Computed values

KTl3Cl4 (321) surface in Im-3m, #229 by r2SCAN+rVV10 -> surface energy 0.31 J/m2
spinel magnesium indium selenide (100) surface by r2SCAN+rVV10 -> surface energy 0.51 J/m2
ordered Ge0.375Si0.625 (110) surface in Pmma, #51 by r2SCAN+rVV10 -> surface energy 1.49 J/m2
ScNiPd4Pt8 (-112) surface in P-1, #2 by DFT (r2SCAN) -> surface energy 1.66 J/m2
Tl2Sc6Sb3Te6 (0001) surface in R-3, #148 by DFT (r2SCAN) -> surface energy 0.14 J/m2
MgZn2O3 in Immm, (001) surface by DFT (r2SCAN) -> surface energy 0.93 J/m2
BaCuSb (10-12) surface in P63/mmc, #194 by DFT (r2SCAN) -> surface energy 0.63 J/m2
ScHf (0001) surface in P-6m2, #187 by DFT (r2SCAN) -> surface energy 1.71 J/m2